* clean Cu(111), ordered monolayer of the thiol C12H23F3S (R-SH → RS* + ½ H2, R = 12,12,12-trifluorododecyl), 3.04 molecules per nm², 1 per cell: r²SCAN+rVV10 on rev-vdW-DF2 geometries (remark: this kind of calculation missed its lab check; without the metal adatoms that real thiolates bind; such changes were mostly too negative) ΔΦ -0.29 eV